Computed values

At the r²SCAN ΔSCF on r²SCAN+rVV10 geometries level, a surface W atom (bonded to 2 O and 10 W, and to Cl of the adsorbate; 1.1 Å below the adsorbate-free surface's top heavy atom) beside the adsorbed product of the step MoO2Cl2 → MoO2Cl* + Cl* on (110) surface of tungsten with a 2×1 superstructure of oxygen in threefold hollows at half-monolayer coverage (coverage 0.88 per nm²) (remark: its lab check passed, but had no case like this; the product may have lower forms) shows a W 4f7/2 binding energy (referenced to the Fermi level, calibrated to one measured line) of 31.86 eV, a W 4f7/2 binding energy shift relative to the substrate peak of 0.47 eV, a W 4f7/2 CLS in the initial-state approximation, relative to the substrate peak of 0.57 eV and a final-state contribution to the W 4f7/2 core-level shift relative to the substrate peak of -0.10 eV.
According to DFT-PBEsol, In2S2Se monolayer, α-In2Se3 structure, sulfur-indium-sulfur-indium-selenium from the bottom (the polar form is the one with its fourfold metal below, in a form that is polar, but stacked as AbBaC, on its own relaxed lattice) (remark: not checked against measurements) has a total energy minus that of the polar structure of 6.71 meV per 5-atom cell.
According to optB88-vdW//rev-vdW-DF2, the reaction Cu(dmap)2* → Cu(CH3N(CH3)CH2C(CH3)O)(dmap)* + H* on Al-terminated θ-CuAl2(001) precovered with 16.4 H per nm² (1.83 nm² cell, dmap: 1-dimethylamino-2-propoxide) (remark: the same calculation in rev-vdW-DF2 missed its lab check on clean surfaces' barriers; the saddle has no imaginary mode on a rigid slab; the surface itself rearranges; the layer rearranges into a higher form than its reference, and a lower one may exist; may include a further rebuilding of the surface; the clean surface was searched harder than the layer) has a transition-state energy relative to that on the clean surface, both referenced to the gas phase of 1.83 eV.
According to harmonic transition-state theory on optB88-vdW//rev-vdW-DF2, the reaction SiH2I2* → SiHI2* + H* on Si-terminated PtSi(011) (axes b < a < c) precovered with 15.8 Si per nm² (1.58 nm² cell) (remark: the same calculation in rev-vdW-DF2 missed its lab check on clean surfaces' barriers; the surface itself rearranges; the layer rearranges into a lower form than its reference; an adsorbed state may be short-lived; the search may have missed a lower arrangement of the layer) has a log10 of the reverse reaction rate per site in s⁻¹ at unit coverages and 300 °C of -3.8.